Simulation summary

With r2SCAN meta-GGA, we obtain for a neutral Zn antisite on the In site in intermetallic Au₂Zn₂In [I4/mmm] (25-atom cell) a mean outward shift of the defect site's first shell of neighbours of -0.130 Å and a largest shift of a host atom of 0.145 Å.
With r2SCAN meta-GGA, we obtain for a neutral Ta-site vacancy in O₅PTa [P4/nmm] (28-atom cell) a mean outward shift of the defect site's first shell of neighbours of -0.023 Å and a largest shift of a host atom of 0.205 Å.
With r2SCAN meta-GGA, we obtain for a neutral Zr vacancy (next to 5 Ge, 6 Pd and 4 Zr) in ZrPdGe [P21/m] (36-atom cell) a mean outward shift of the defect site's first shell of neighbours of -0.027 Å and a largest shift of a host atom of 0.192 Å.
With DFT (PBEsol), we obtain for a neutral P-site vacancy in calcium manganese nickel phosphide CaMnNiP₂ [I4̄m2] (25-atom cell) a mean outward shift of the defect site's first shell of neighbours of -0.032 Å and a largest shift of a host atom of 0.154 Å.
With r2SCAN meta-GGA, we obtain for a neutral Ti antisite on the Hf site in ordered Hf₀.₅Ti₀.₅MoN [Pm] (24-atom cell) a mean outward shift of the defect site's first shell of neighbours of -0.051 Å and a largest shift of a host atom of 0.054 Å.
With r2SCAN meta-GGA, we obtain for a neutral Al antisite on the Ni site (site 1 of 2) in intermetallic Ni₂CuAl₃ [P2₁/m] (24-atom cell) a mean outward shift of the defect site's first shell of neighbours of 0.103 Å and a largest shift of a host atom of 0.150 Å.
With r2SCAN meta-GGA, we obtain for a neutral Rh-site vacancy (site 2 of 3) in intermetallic W₃Rh₅ [Amm2] (32-atom cell) a mean outward shift of the defect site's first shell of neighbours of -0.035 Å and a largest shift of a host atom of 0.094 Å.
Calculations on a neutral Ca vacancy in CaGeN [P4/nmm] (24-atom cell) with r2SCAN meta-GGA yield a mean outward shift of the defect site's first shell of neighbours of 0.132 Å and a largest shift of a host atom of 0.141 Å.
Calculations on a neutral La antisite on the Mg site (next to 2 Cu, 5 La, 4 Mg and 1 Pt) in intermetallic Mg₄La₂PtCu [Amm2] (32-atom cell) with r2SCAN meta-GGA yield a mean outward shift of the defect site's first shell of neighbours of 0.067 Å and a largest shift of a host atom of 0.118 Å.
Calculations on a neutral Hf-site vacancy (site 1 of 2) in ordered Hf₀.₅Zr₀.₂₅Ti₀.₂₅S₂ [P3m1] (36-atom cell) with r²SCAN+D3(BJ) yield a mean outward shift of the defect site's first shell of neighbours of -0.255 Å and a largest shift of a host atom of 0.907 Å.
Calculations on a neutral Rh-site vacancy in intermetallic FeRhNi₂ [I4/mmm] (36-atom cell) with r2SCAN meta-GGA yield a mean outward shift of the defect site's first shell of neighbours of -0.039 Å and a largest shift of a host atom of 0.113 Å.
Calculations on a neutral Te-site vacancy (site 6 of 6) in mercury zinc telluride Hg₅ZnTe₆ [P3m1] (48-atom cell) with r2SCAN meta-GGA yield a mean outward shift of the defect site's first shell of neighbours of -0.437 Å and a largest shift of a host atom of 3.132 Å.
Calculations on a neutral Ni vacancy in CoNi [P-3m1] (36-atom cell) with r2SCAN meta-GGA yield a mean outward shift of the defect site's first shell of neighbours of -0.018 Å and a largest shift of a host atom of 0.026 Å.
With r2SCAN meta-GGA, we obtain for a neutral Ac-site vacancy in actinium scandium oxide AcScO₃ [R3̄c] (40-atom cell) a mean outward shift of the defect site's first shell of neighbours of 0.317 Å and a largest shift of a host atom of 0.317 Å.
Calculations on a neutral As-site vacancy (3-fold site) in yttrium hafnium cobalt arsenide YHfCoAs₂ [P6₃mc] (30-atom cell) with r2SCAN meta-GGA yield a mean outward shift of the defect site's first shell of neighbours of -0.060 Å and a largest shift of a host atom of 0.073 Å.
Calculations on a neutral Sb-site vacancy in barium palladium tin antimonide BaPd₂SnSb [P4/nmm] (30-atom cell) with r2SCAN meta-GGA yield a mean outward shift of the defect site's first shell of neighbours of 0.413 Å and a largest shift of a host atom of 0.472 Å.